Calculated properties

r2SCAN meta-GGA gives a neutral indium monovacancy in tetragonal Ni6In2N in P4/mmm (cell size N_atoms = 36) a mean outward displacement of first-shell atoms from the defect site of -0.042 Å and a maximum host-atom displacement Δr_max of 0.107 Å.
LDA (VWN) gives Li2SrAsH in Cmcm a directionally averaged hole effective mass (harmonic mean) of 0.383 mₑ.
MEAM (force field) gives tetragonal Co6Pd(100) in I4/mmm (6.3 Å thick film) a surface energy of 2.19 J m⁻².
PBEsol+DMFT gives tetragonal Rb2NiBr5(100) in I4mm (7.4 Å thick film) a largest long-lived d-shell local moment in the paramagnetic state of 1.092 Bohr magnetons and a maximum instantaneous local moment of a d shell of 1.428 Bohr magnetons.